{"compound": "Ru(0001) (clean surface)", "system": "reaction Ru(tmm)(CO)3 → C7H5O3Ru* + H* (by C-H scission; Ru(tmm)(CO)3 = tricarbonyl(trimethylenemethane)ruthenium) at a full inhibitor layer of isopropanol (bound by iPrOH → C3H7O* + ½ H2; 3.8 per nm²), 1.57 nm² periodic slab, gas held at 10 Pa", "method": "transition-state theory on r2SCAN+rVV10", "remark": "not checked against measurements; with estimated vibrations", "Arrhenius activation energy of the surface reaction starting from the adsorbed state at 250 °C [eV]": 0.61, "lg(A/s⁻¹) for the forward reaction of the adsorbed reactant, T = 250 °C": 12.5, "decadic logarithm of the rate coefficient in s⁻¹ for reaction out of the adsorbed state at 250 °C": 6.6, "log k_b (base 10, backward reaction, s⁻¹) at 250 °C": 4.9, "log10 of the reaction probability per surface collision at 250 °C": -7.3}
{"compound": "amorphous Si3N4 film surface with NH2 and NH site densities of 4.3 and 4.3 nm⁻², respectively", "system": "reaction N-H* + Ti(NMe2)4 → N-Ti(NMe2)3* + HNMe2 (Ti(NMe2)4 = tetrakis(dimethylamido)titanium) at a full inhibitor layer of acetic acid (bound by AcOH + NH2* → C2H3O2* + NH3; 4.3 per nm²), 1.16 nm² periodic slab, gas held at 10 Pa", "method": "transition-state theory on r2SCAN+rVV10", "remark": "not checked against measurements; its edge-sharing tetrahedra may be unusually reactive; one patch of a glass that a learned potential made; the slab has a lower form; with estimated vibrations", "Arrhenius activation energy of the surface reaction starting from the adsorbed state at 250 °C [eV]": 1.39, "lg(A/s⁻¹) for the forward reaction of the adsorbed reactant, T = 250 °C": 10.2, "decadic logarithm of the rate coefficient in s⁻¹ for reaction out of the adsorbed state at 250 °C": -3.2, "log k_b (base 10, backward reaction, s⁻¹) at 250 °C": 12.2, "log10 of the reaction probability per surface collision at 250 °C": -14.7}
{"compound": "non-crystalline SiO2 with 4.1 surface OH groups per square nanometer", "system": "reaction O-H* + HfI4 → O-HfI3* + HI at a full inhibitor layer of bis(dimethylamino)dimethylsilane (bound by SiMe2(NMe2)2 + H* → SiC4H12N* + C2H7N; 2.1 per nm²), less one molecule per cell,, 1.45 nm² periodic slab, gas held at 10 Pa", "method": "transition-state theory on optB88-vdW//r2SCAN+rVV10", "remark": "not checked against measurements; an unconfirmed saddle; one patch of a glass that a learned potential made; the reference layer relaxed to a lower form; the slab has a lower form; with estimated vibrations", "Arrhenius activation energy of the surface reaction starting from the adsorbed state at 250 °C [eV]": 0.43, "decadic logarithm of the rate coefficient in s⁻¹ for reaction out of the adsorbed state at 250 °C": 9.0, "log k_b (base 10, backward reaction, s⁻¹) at 250 °C": 10.1, "log10 of the reaction probability per surface collision at 250 °C": -1.4}
{"compound": "W(110) (clean surface)", "system": "reaction HfCp(NMe2)3 → C11H22HfN3* + H* (by C-H scission; HfCp(NMe2)3 = (cyclopentadienyl)tris(dimethylamido)hafnium) at a full inhibitor layer of ethanol (bound by EtOH → C2H5O* + ½ H2; 6.7 per nm²), less one molecule per cell,, 1.48 nm² periodic slab, gas held at 10 Pa", "method": "transition-state theory on r2SCAN+rVV10", "remark": "not checked against measurements; the inhibitors move aside, over an unknown barrier; the reference layer relaxed to a lower form; with estimated vibrations", "Arrhenius activation energy of the surface reaction starting from the adsorbed state at 250 °C [eV]": 2.03, "lg(A/s⁻¹) for the forward reaction of the adsorbed reactant, T = 250 °C": 8.2, "decadic logarithm of the rate coefficient in s⁻¹ for reaction out of the adsorbed state at 250 °C": -11.4, "log10 of the reaction probability per surface collision at 250 °C": -23.8}